DFT results

InAgS2 (R-3m) by r2SCAN → electronic dielectric constant 9.45, ionic contribution to the dielectric constant 15.2, real part of the refractive index 3.07, refractive index anisotropy (Δn) 0.008, normal-incidence reflectance below the band gap 0.259, electronic part of the polarisability (αel) 14.1 Å³ per formula unit [experiment: InAgS2 (chalcopyrite, I-42d): refractive index 2.5]
Y3Ga5HfO14 (P321) by HSE06 → electronic dielectric constant 3.59, real part of the refractive index 1.90, refractive index anisotropy (Δn) 0.051, normal-incidence reflectance below the band gap 0.096, electronic part of the polarisability (αel) 31.3 Å³ per formula unit
KAsF6 (R-3) by r2SCAN → electronic dielectric constant 1.97, ionic contribution to the dielectric constant 3.21, real part of the refractive index 1.40, refractive index anisotropy (Δn) 0.012, normal-incidence reflectance below the band gap 0.028, electronic part of the polarisability (αel) 6.42 Å³ per formula unit
V7TiO12 (P1) by r2SCAN+U and HSE06 → electronic dielectric constant 8.64, ionic contribution to the dielectric constant 17.7, real part of the refractive index 2.94, refractive index anisotropy (Δn) 0.821, normal-incidence reflectance below the band gap 0.242, electronic part of the polarisability (αel) 35.0 Å³ per formula unit
AuLaOSe (Cmme) by HSE06 → electronic dielectric constant 7.18, real part of the refractive index 2.68, refractive index anisotropy (Δn) 0.312, normal-incidence reflectance below the band gap 0.208, electronic part of the polarisability (αel) 13.3 Å³ per formula unit
NaHf2VF11 (C2/m) by HSE06 → electronic dielectric constant 2.13, real part of the refractive index 1.46, refractive index anisotropy (Δn) 0.002, normal-incidence reflectance below the band gap 0.035, electronic part of the polarisability (αel) 14.1 Å³ per formula unit
Pb3Zn3WO14P2 (P321) by HSE06 → electronic dielectric constant 3.79, real part of the refractive index 1.95, refractive index anisotropy (Δn) 0.043, normal-incidence reflectance below the band gap 0.103, electronic part of the polarisability (αel) 36.4 Å³ per formula unit
CdAg2SiSe4 (I-42m) by r2SCAN and r2SCAN+rVV10 → electronic dielectric constant 7.22, ionic contribution to the dielectric constant 2.96, real part of the refractive index 2.69, refractive index anisotropy (Δn) 0.018, normal-incidence reflectance below the band gap 0.209, electronic part of the polarisability (αel) 32.6 Å³ per formula unit
Bi2TbO4Br (P4/mmm) by r2SCAN → electronic dielectric constant 5.38, ionic contribution to the dielectric constant 18.9, real part of the refractive index 2.32, refractive index anisotropy (Δn) 0.166, normal-incidence reflectance below the band gap 0.158, electronic part of the polarisability (αel) 19.8 Å³ per formula unit
Os3Ba5O15Cl (P63cm) by r2SCAN and HSE06 → electronic dielectric constant 3.59, ionic contribution to the dielectric constant 6.94, real part of the refractive index 1.89, refractive index anisotropy (Δn) 0.056, normal-incidence reflectance below the band gap 0.096, electronic part of the polarisability (αel) 45.1 Å³ per formula unit
α-LiSiON by r2SCAN → electronic dielectric constant 3.18, ionic contribution to the dielectric constant 3.94, real part of the refractive index 1.78, refractive index anisotropy (Δn) 0.117, normal-incidence reflectance below the band gap 0.079, electronic part of the polarisability (αel) 3.93 Å³ per formula unit
Sm2Be2GeO7 (P-421m) by r2SCAN → electronic dielectric constant 3.60, ionic contribution to the dielectric constant 7.75, real part of the refractive index 1.90, refractive index anisotropy (Δn) 0.045, normal-incidence reflectance below the band gap 0.096, electronic part of the polarisability (αel) 15.1 Å³ per formula unit
AgY5S8 (I-4) by r2SCAN → electronic dielectric constant 7.58, ionic contribution to the dielectric constant 16.5, real part of the refractive index 2.75, refractive index anisotropy (Δn) 0.017, normal-incidence reflectance below the band gap 0.218, electronic part of the polarisability (αel) 47.7 Å³ per formula unit
infinite-layer CuSrO2 (P4/mmm) by HSE06 → electronic dielectric constant 4.90, real part of the refractive index 2.21, refractive index anisotropy (Δn) 0.447, normal-incidence reflectance below the band gap 0.143, electronic part of the polarisability (αel) 7.10 Å³ per formula unit
MgRbPO4 (Pnma) by HSE06 → electronic dielectric constant 2.20, real part of the refractive index 1.48, refractive index anisotropy (Δn) 0.004, normal-incidence reflectance below the band gap 0.038, electronic part of the polarisability (αel) 7.86 Å³ per formula unit
VAlO4 (P-1) by HSE06 → electronic dielectric constant 3.45, real part of the refractive index 1.86, refractive index anisotropy (Δn) 0.019, normal-incidence reflectance below the band gap 0.090, electronic part of the polarisability (αel) 7.59 Å³ per formula unit